Calculated properties

orthorhombic PtRuO4 (Cmmm, orthorhombic); r2SCAN meta-GGA; bulk over shear modulus 2.72; longitudinal sound speed 6.50 km/s; transverse sound speed 3.23 km/s; mean sound speed 3.63 km/s; Debye temperature 489 K; minimum lattice thermal conductivity 1.5 W/(m K)
orthorhombic Hf3NiPt2GaAl2 (Amm2, orthorhombic); r2SCAN meta-GGA (remark: metallic, and in good metals electrons carry most of the heat); bulk over shear modulus 2.00; longitudinal sound speed 4.82 km/s; transverse sound speed 2.64 km/s; mean sound speed 2.95 km/s; Debye temperature 343 K; minimum lattice thermal conductivity 0.86 W/(m K)
hexagonal Sr3Ca2Sb3 (P63/mcm, hexagonal); r²SCAN+rVV10; bulk over shear modulus 1.41; longitudinal sound speed 4.05 km/s; transverse sound speed 2.44 km/s; mean sound speed 2.70 km/s; Debye temperature 249 K; minimum lattice thermal conductivity 0.48 W/(m K)
YScPd4Zn2 (R-3m); r2SCAN meta-GGA (remark: metallic, and in good metals electrons carry most of the heat); bulk over shear modulus 4.71; longitudinal sound speed 3.98 km/s; transverse sound speed 1.62 km/s; mean sound speed 1.83 km/s; Debye temperature 212 K; minimum lattice thermal conductivity 0.61 W/(m K)
Ti2CoAs (P21/m); r2SCAN meta-GGA (remark: metallic, and in good metals electrons carry most of the heat); bulk over shear modulus 1.83; longitudinal sound speed 6.27 km/s; transverse sound speed 3.52 km/s; mean sound speed 3.92 km/s; Debye temperature 475 K; minimum lattice thermal conductivity 1.2 W/(m K)
tetragonal Ti3MnCo2 (P4/mmm, tetragonal); r2SCAN meta-GGA (remark: metallic, and in good metals electrons carry most of the heat); bulk over shear modulus 1.97; longitudinal sound speed 6.53 km/s; transverse sound speed 3.59 km/s; mean sound speed 4.01 km/s; Debye temperature 505 K; minimum lattice thermal conductivity 1.4 W/(m K)
rhombohedral AgIrF6 (R-3, rhombohedral); r2SCAN meta-GGA; bulk over shear modulus 2.53; longitudinal sound speed 2.26 km/s; transverse sound speed 1.15 km/s; mean sound speed 1.29 km/s; Debye temperature 157 K; minimum lattice thermal conductivity 0.43 W/(m K)
cubic Co4RhPd (F-43m, cubic); r2SCAN meta-GGA (remark: metallic, and in good metals electrons carry most of the heat); bulk over shear modulus 2.53; longitudinal sound speed 5.62 km/s; transverse sound speed 2.86 km/s; mean sound speed 3.21 km/s; Debye temperature 414 K; minimum lattice thermal conductivity 1.2 W/(m K)
tetragonal Sc2NiPd (P4/mmm, tetragonal); r2SCAN meta-GGA (remark: metallic, and in good metals electrons carry most of the heat); bulk over shear modulus 2.71; longitudinal sound speed 5.29 km/s; transverse sound speed 2.63 km/s; mean sound speed 2.95 km/s; Debye temperature 344 K; minimum lattice thermal conductivity 0.90 W/(m K)
monoclinic BaTi5O11 (P21/c, monoclinic); r2SCAN meta-GGA; bulk over shear modulus 1.96; longitudinal sound speed 7.18 km/s; transverse sound speed 3.96 km/s; mean sound speed 4.41 km/s; Debye temperature 576 K; minimum lattice thermal conductivity 1.6 W/(m K)
tetragonal CaCu2F6 (I4/mmm, tetragonal); r2SCAN meta-GGA; bulk over shear modulus 4.73; longitudinal sound speed 5.24 km/s; transverse sound speed 2.13 km/s; mean sound speed 2.41 km/s; Debye temperature 312 K; minimum lattice thermal conductivity 1.0 W/(m K)
hexagonal TbPdIn (P-62m, hexagonal); r2SCAN meta-GGA (remark: metallic, and in good metals electrons carry most of the heat); bulk over shear modulus 3.32; longitudinal sound speed 3.72 km/s; transverse sound speed 1.73 km/s; mean sound speed 1.95 km/s; Debye temperature 207 K; minimum lattice thermal conductivity 0.51 W/(m K)